Calculated properties

According to r2SCAN meta-GGA, hexagonal CuHo₃SiS₇ (No. 173) (for T = 600 K) has a third-order anharmonic force in classically sampled thermal configurations as a percent of the harmonic force of 23, a 100 × τ_4ph⁻¹/τ_total⁻¹ for heat-carrying modes of 14 and a percentage contribution of tunneling to thermal conductivity of 23.